DFT results

* film of MgO(100) on BaMg2P2(10-11): r2SCAN+rVV10 with HSE06 band edges valence offset (film less substrate) -2.52 eV, conduction offset (film less substrate) 2.42 eV